With vdW-DF-C09, we obtain for PtTe2 in P-3m1 a wavenumber of the lowest-lying optical phonon at the Brillouin zone centre (negative if imaginary) of 98.13 cm⁻¹.
With optPBE-vdW, we obtain for ZnInAl in No. 129 (remark: doubtful) a N(E) within ~0.4 eV of E$_F$ of 0.349 states/eV per atom.
With rev-vdW-DF2, we obtain for RhPt2Zn in Cmmm a N(E) within ~0.2 eV of E$_F$ of 0.797 states/eV per atom, a mean Fermi speed of 4.982 10⁵ m/s, a Hill-averaged shear modulus G$_H$ of 97.36 GPa, a polycrystalline Young's modulus (Hill) of 255.7 GPa, a Poisson's ratio (Voigt–Reuss–Hill average) of 0.313 and a polycrystalline longitudinal sound velocity of 4.748 km/s.
Calculations on Sr$_8$PtAu in No. 12 with LDA yield a N(E) within ~0.4 eV of E$_F$ of 0.906 states/eV per atom.
Calculations on BaCaBeSb$_2$ in No. 36 with r2SCAN+D3(BJ)-ATM+SOC yield a calculated minimum vertical band gap of 0.549 eV.
Calculations on Al$_3$Ni$_2$ in No. 71 with BEEF-vdW yield a volume of 13 A^3/atom.
With r2SCAN+rVV10, we obtain for Ca$_4$NSbTe in No. 63 a m$_e$* of 0.30 m₀.
With PBEsol, we obtain for YZn3Al4 in P4/mmm a wavenumber of the lowest-lying optical phonon at the Brillouin zone centre (negative if imaginary) of 78.75 cm⁻¹, a phonon-limited in-plane resistivity ρ$_{ab}$ at room temperature of 8.940 μΩ-cm, an e-ph resistivity at room temperature (I ∥ c) of 30.65 μΩ-cm, an EPC constant λ of 0.239 and a mean free path of electrons at room temperature of 18.67 nm.
Calculations on V$_4$N$_2$AsSb in No. 187 with PBEsol yield a room-temperature resistivity of 68 μΩ-cm.
Calculations on MgScZnNi in No. 216 with PBEsol yield a bulk elastic modulus of 90 GPa.
With PBEsol, we obtain for HfIr in No. 123 a formation energy from the elements of -0.9 eV atom⁻¹. Measurements on HfIr (phase not stated) find a formation enthalpy of -196.1 kJ/mol (crystal structure not reported).
With mTASK, we obtain for SrCoO$_6$Br in No. 149 a m$_e$* of 1.63 m₀.